crystal	space group	case	theory	remark	result
tetragonal ordered HfSn₀.₅Si₀.₅O₄	I4̄m2	neutral Hf-site vacancy (VHf) (8-fold site), 24-atom cell	PBE0@PBE	-	computed highest occupied to lowest unoccupied eigenvalue gap 3.781 eV
rhombohedral MgCa₃LiB₃N₆	R3̄m	C atom occupying a N lattice site (CN), 1 in 12	PBE0	-	computed highest occupied to lowest unoccupied eigenvalue gap 1.999 eV; net magnetic moment of the simulation cell (spin only) 1 μB; maximum spin magnetic moment on a single atom 0.207 μB
trigonal ordered W₀.₅Mo₀.₅SSe	P3m1	neutral Mo-site vacancy (VMo), 24-atom cell	PBE+D3(BJ)	doubtful: the moment doesn't fit the electron count, so bands are partly filled on this k-mesh	computed highest occupied to lowest unoccupied eigenvalue gap 0.000 eV
monoclinic ordered Ge₀.₂₅Si₀.₇₅	P2/m	neutral Si self-interstitial (Siᵢ), 32-atom cell	DFT-PBE	-	computed highest occupied to lowest unoccupied eigenvalue gap 0.057 eV